Calculated properties

Compound & Space group & System & Method & Remark & Calculated electronic band gap [eV] & experiment \\
\hline
paraelectric lithium tantalate & - & [0001] axis strained uniaxially by +1% & HSE06@PBE & doubtful: the step to a band edge, which was taken from another method's bands, may not hold here & 5.2 & unstrained LiTaO3 (R3c): band gap 4.6 eV \\
LiH2OCl & Cmcm & +1.5% biaxial strain in the (100) plane, other dimensions held & HSE06 & - & 6.7 & - \\
Zn₂HgSeTe₂ & P3m1 & - & HSE06 & - & 0.2 & - \\
HfTaTi₂Si₄ & Pmmm & under biaxial strain of +1% in the (001) plane & PBEsol & - & 0.0 & - \\
Pb₂MgSe₂Te & Imm2 & under biaxial strain of +1.5% in the (010) plane & PBEsol & - & 0.7 & - \\
FeB (iron monoboride) & Pnma & (010) biaxial strain, ε∥ = +2%, ε⊥ = 0 & PBEsol & - & 0.0 & unstrained FeB (Pnma): band gap 0 eV (a metal, no gap) \\
TeCrO₆ & Amm2 & using the WCrO₆ cell parameters & TPSS & - & 0.0 & - \\
GaInPdLa & Cmmm & - & vdW-DF & doubtful: it relaxed to a cell whose proportions differ from the given one's by over 8% & 0.0 & - \\
Pb₂ScTaO₆ (lead scandium tantalate) & P4/mmm & - & PBE & - & 2.1 & - \\
zinc-blende boron phosphide & - & -1.5% [111] uniaxial strain, lateral dimensions fixed & HSEsol & - & 1.8 & unstrained BP (adamantine, F-43m): band gap 2.0 eV (300 K) \\
cubic cesium lead bromide & Pm-3m & (001) biaxial strain, ε∥ = +1.5%, ε⊥ = 0 & LAK & - & 2.5 & - \\
ordered In₀.₅Ga₀.₅Te & P-6m2 & - & GW (G0W0@PBE) & doubtful: the step to a band edge, which was taken from another method's bands, may not hold here & 0.8 & - \\
GaScBN3 & P3m1 & - & PBE0 & - & 4.1 & - \\
Nb₄CN₃ & Pm-3m & - & PBEsol+SOC & - & 0.0 & - \\
MgPbO2 & P4/nmm & -1.6% uniaxial strain along [001] & HSE06@PBE & - & 2.8 & - \\
SnIn₂La & P4/mmm & (110) biaxial strain, ε∥ = +1.5%, ε⊥ = 0 & PBEsol & - & 0.0 & - \\
SnPb₄S₃Te₂ & I4mm & [110] axis strained uniaxially by -2% & LDA & - & 0.0 & - \\
In₂TeP & R-3m & - & LAK & - & 0.0 & - \\
ordered Sn₀.₆Ge₀.₄ & P4/mbm & [110] axis strained uniaxially by -0.5% & PBE & - & 0.0 & - \\
Ru₂ZrPb₃O₉ & Cmmm & - & r2SCAN & - & 0.0 & - \\
ZrGe₃O₈ & C222 & - & HSE06@PBE & - & 4.3 & - \\
sinoite (disilicon dinitride oxide) & - & [001] axis strained uniaxially by +2% & HSE06@PBE & - & 6.4 & - \\
Ga2BP3 & P3m1 & - & rev-vdW-DF2 & - & 0.9 & - \\
TiO₂ (titanium dioxide) & P3₁21 & - & PBE & - & 3.3 & TiO2 (phase not stated): band gap 3.2 eV (bulk) \\